1. VCo2NiSi5 (space group Imm2), (100) surface, 7.5 Å film: r²SCAN surface energy 2.00 J/m²
2. HgCa, (110)-cut slab, around 10 angstroms thick, outermost mercury swapped out for magnesium: GGA-PBEsol average nearest-neighbour interatomic distance 3.180 angstrom, thickness excluding van der Waals radii 8.350 angstrom, substituent–host nearest-neighbor distance in the film 3.237 angstrom
3. GaY₆Sb₂ (space group P-62m), (10-10) slab, slab thickness = 14.1 Å: SG4 work function Φ 3.02 eV
4. TaSr₃NaO₆ (space group R-3c), neutral Na vacancy defect (Vac_Na), 44-atom cell, μ_i = μ_i(pure element): r²SCAN defect formation enthalpy ΔH_f 3.74 eV
5. LuY₃La₂O₉ (space group P3m1), neutral Li interstitial (Liᵢ), 45-atom cell, μ_i = μ_i(pure element): r²SCAN defect formation enthalpy ΔH_f 1.78 eV
6. Fe₂CaSiP (space group I4mm), (100) slab, slab thickness = 7.7 Å: HSE (remark: doubtful) work function Φ 3.80 eV
7. Pb₃S₂Se (space group Cm): r²SCAN lattice parameter a 17.04 angstrom, b-axis lattice constant 4.165 angstrom, c-axis lattice parameter 10.54 angstrom
8. MnS₂ (space group Pm), neutral S vacancy defect (Vac_S) (site 4 of 4), supercell of 24 atoms, under manganese-rich conditions: rVV10 defect formation enthalpy ΔH_f 0.22 eV
9. β-MoGe2 (space group I4/mmm), Pb substituting for Mo, 11.1% Pb: mBEEF DOS near E_F (about ±0.4 eV) 0.312 states/eV per atom
10. W₅Nb₄ (space group I4/mmm): r2SCAN-L DOS near E_F (about ±0.4 eV) 0.657 states/eV per atom
11. AgZrMg (space group P4/nmm), (100) slab, slab thickness = 11.5 Å: HSE12 DOS near E_F (about ±0.2 eV) 0.390 states/eV per atom
12. Fe5CoNi4 (space group P4/mmm), (110) surface, 5.2 Å film: MEAM (force field) surface energy 2.11 J/m²
13. Pb₂MgSe₃ (space group P-3m1), Bi-on-Se substitution (Bi_Se) (next to 6 Pb), substituted fraction x = 1/12: PET-OMAD-S (machine-learned potential) substitutional energy 2.03 eV
14. Pt₃Co₁₅Mo₃NbTa₂ (space group P1): GGA-PBEsol enthalpy of formation -0.23 eV atom⁻¹
15. NbTiSi₄ (space group C2/m): GGA-PBEsol DOS near E_F (about ±0.4 eV) 0.413 states/eV per atom, shear modulus (VRH average) 98.91 GPa, Young's modulus (Voigt–Reuss–Hill average) 244.2 GPa, isotropic Poisson ratio (VRH) 0.234, longitudinal wave velocity of the polycrystalline aggregate 7.630 km/s, polycrystalline transverse sound velocity 4.494 km/s
16. Ga₆PdCe (space group P4/mmm), Li-on-Ga substitution (Li_Ga) (next to 5 Ga), substituted fraction x = 1/24: GGA-PBEsol maximum spin magnetic moment on a single atom 0.348 μB